Formula; Space group; Case; Method; Remark; Result
Be segregated at the Σ5 (310)[001] symmetric tilt grain boundary in bcc Mo; -; segregation site: most compressed Mo, boundary area per solute atom = 0.78 nm²; r2SCAN meta-GGA; this method missed its lab check; energy of the segregated solute minus that of the solute on a substitutional site in bulk Mo 0.06 eV
reaction Ru(tmm)(CO)3* → Ru(CH2C(CH)CH2)(CO)3* + H* on Al-terminated RuAl(100) precovered with 16.1 H per nm²; -; 1.61 nm² cell, tmm: trimethylenemethane; harmonic transition-state theory on optB88-vdW//rev-vdW-DF2; "the same calculation in rev-vdW-DF2 missed its lab check on clean surfaces' barriers; may be too fast, as any rise to the separated fragments isn't counted"; "200 °C forward rate constant, log10(k/s⁻¹) 2.6; 300 °C forward rate constant, log10(k/s⁻¹) 4.4; 400 °C forward rate constant, log10(k/s⁻¹) 5.8"
SiHOC(CF₃)(CHC(CF₃)(O))_ad → hfac_ad + SiH_ad at the rhodium (100) surface; -; hfac: hexafluoroacetylacetonate; r2SCAN+rVV10//rev-vdW-DF2; not checked against measurements; energy change of the surface reaction, each species adsorbed on its own -0.47 eV
alpha-Al2O3; R-3c; C on O's site next to Ge on Al's site, charge 0, spin 1/2, about C1 symmetry, nucleus: Al with 5 O at 1.85 to 2.03 Å and 1 C at 2.00 Å, 2.0 Å from the atom with the most spin; PBEsol on HSE06 geometries; the isotropic part lacks core polarization; "isotropic ²⁷Al HFCC 26.9 MHz; axial part b of the aluminum-27 hyperfine interaction (A∥ = A_iso + 2b) 4.45 MHz"
interstitial Si near the interface of HfO2/SiO2 on Si(001); -; 1.7 Å into the amorphous SiO2 from interface 2, the first interface of SiO2 with HfO2, bonded to 2 O at charge +2, bonded to 3 O + 1 Si at charge 0; TASK; "one site in one model; shallow levels aren't counted; includes a wider rearrangement of the stack; the defect moves or rebonds away from this site"; "stable charge state at the Si VBM 2 e; charge state of lowest formation energy at the Si conduction band minimum 0.00 e"
amorphous indium gallium zinc oxide with an atomic ratio of In:Ga:Zn = 3:1:1; -; "Ga atom (with a share of the trapped electrons; neighbours O at 1.87, 1.87 and 1.93 Å; nearest metal In at 2.65 Å; 3.41 Å from the defect) at interstitial H (charge -1; as a hydroxyl; nearest metals Ga at 2.4 Å, In at 2.5 Å, In at 2.6 Å, Ga at 2.9 Å and In at 3.1 Å)"; r2SCAN meta-GGA; "not checked against measurements; a learned potential made the glass; it may ionize in a larger cell; metals trap two of the electrons, and in HSE06 such forms are almost never as stable as charge +1; includes a lasting rearrangement of the glass; without the cell's charged background, about 0.2 eV higher per unit of positive charge; with the core hole its sign may differ"; "Ga 1s binding energy shift in the initial-state approximation, relative to the Ga mean in the pristine film -0.03 eV; defect-induced initial-state shift in the Ga 1s binding energy of the same atom 0.23 eV"
m-HfO₂(001) on a-SiO₂; -; "O atom (bonded to 4 Hf at 2.17 to 2.22 Å; 3.2 Å from the defect's centre; 2.6 Å into the monoclinic HfO2 from the interface) at an O vacancy (charge +1; spin moment 1 μB; 0.8 Å into the monoclinic HfO2 from the interface) in a stack"; PBEsol ΔSCF on HSE06 geometries; "atoms' shifts narrowly missed their lab check; one small model of the interface"; "O 1s binding-energy shift excluding final-state screening, referenced to the average inside monoclinic HfO₂ without the defect 0.37 eV; final-state binding-energy shift ΔE_final of O 1s w.r.t. the interior average of pristine monoclinic-phase HfO₂ 0.00 eV"
MoOCl₄* → MoOCl₃* + Cl* on H-precovered, Si-terminated tetragonal MoSi₂(112) (7.3 H/nm²); -; surface cell area 1.24 nm²; rev-vdW-DF2; "this method missed its lab check on clean surfaces' barriers; the layer rearranges into a higher form than its reference, and a lower one may exist; the saddle has no imaginary mode on a rigid slab; the surface itself rearranges"; activation energy from the adsorbed reactant 0.29 eV
aqueous conversion of [TaOF2(OH)2(H2O)]⁻ (distorted octahedral, singlet) to [TaOF2(OH)2]⁻ (square pyramidal, singlet); -; mass-balanced with liquid-phase water; PBE0-D3(BJ)/SMD//B3LYP-D4 with no outer waters; not checked against measurements; standard Gibbs energy difference (products − reactants) at 25 °C 2.2 kJ/mol
the reaction HfCp(NH)Cl2* → Hf(HCl)CpNCl* on Hf/N-terminated HfN(100); -; -; optB88-vdW//rev-vdW-DF2; this method puts whole depositions too far uphill; energy change of the surface reaction, each species adsorbed on its own 3.01 eV
unpassivated Si(100) reconstructed into asymmetric dimers with p(2×2) periodicity; -; "band of the Si-N stretch of N bonded to two C and Si (mixed with the symmetric N-C stretch of CH3 bonded to N; one mode per cell) at the reacting site after the step HfCp(NMe2)3 → Hf(C5H5)(NMe2)2* + NMe2*, cell area 1.2 nm²"; rev-vdW-DF2; the product may have lower forms; avg. bond length (stretching bonds) 1.770 angstrom
a-SiO₂ with free OH at 1.4 per nm²; -; ligand transfer O* + GeF4 → O-GeF3* + F*, which hands F to a top Si atom (originally bonded to 4 O), 1.45 nm² surface cell; r2SCAN+rVV10; "one patch of a glass that a learned potential made; the saddle covers only a later part of the step; the site is in a strained three-membered ring; the surface is metastable, as it has a lower form"; "ZPVE correction to the activation barrier from the adsorbed state -0.02 eV; ZPE correction to ETS (referenced to separated reactants) 0.03 eV"